* clean (1̄11) surface of HfO₂ in the monoclinic phase, band of the antisymmetric C-H stretch of CH3 bonded to Si (5 modes per cell) at the reacting site after the step SiMe3Cl → SiMe3* + Cl*, cell covering 1.3 square nanometres: rev-vdW-DF2 (remark: not checked against measurements; the product may have lower forms) surface-normal component of the infrared intensity per cell 8.8 km/mol